ZnCdMgO₃ (Cm, no. 8), (0 1 0) surface plane, 5.0 Å film by r²SCAN+D3(BJ) → theoretical band gap 1.91 eV
cubic gallium(III) arsenide, (1 1 0) surface plane, 14.1 Å film by HSE06@PBE → theoretical band gap 1.34 eV; vs observed: bulk GaAs (cubic, F-43m): band gap 1.42 eV (direct)
hafnium orthosilicate (F4̄3m, no. 216), (1 1 0) surface plane, 11.6 Å film by DFT-PBEsol → theoretical band gap 0.94 eV; vs observed: bulk HfSiO4 (amorphous): band gap 6.0 eV
LiSbTe₂ (P3̄m1, no. 164), (101̄0) surface plane, 14.8 Å film by DFT-PBE → theoretical band gap 0.82 eV